Calculated properties

Within DFT (r2SCAN), RbDy(SeO4)2 [P-3, No. 147] is found to have an electron mass (in the ab plane) of 0.59 m_e and an electron mass (along c) of 0.68 m_e.
Tl2MnVF6 [Fm-3m, No. 225] was studied in r²SCAN+U, where its effective density of valence states at 300 K equals 4.5e+21 per cm³, its distance to the next valence band of its spin equals 0.00 eV and its distance to the valence top of the other spin equals 2.13 eV.
Li4Co5SnO12 [C2/m, No. 12] was studied in r²SCAN+U, where its volume equals 9 Å³ per atom.
K3AlSb2 [Ibam, No. 72] was studied in r²SCAN+rVV10, where its hole mass (along c) equals 0.61 m_e, its hole mass (along a) equals 2.1 m_e and its hole mass (along b) equals 15 m_e.
Within DFT (r2SCAN), Rh2AuSn2 [P4/mbm, No. 127] is found to have an absorption of a small sphere in water (400 to 700 nm) of 13 μm²/μm³ and an absorption of a small sphere in water (700 to 1350 nm) of 7.6 μm²/μm³.
Ba2OSe [P4/nmm, No. 129] was studied in r²SCAN+rVV10, where its energy above hull equals 29 meV/atom, its cohesive energy equals 5.08 eV/atom and its density equals 5.28 g/cm³.
Ba2CoTaO6 [I4/mmm] was studied in hybrid DFT (HSE06), where its computed band gap equals 2.6 eV.
Within DFT (r2SCAN), LaHfTaIr2 [I-4m2, No. 119] is found to have a formation energy of -0.8 eV per atom.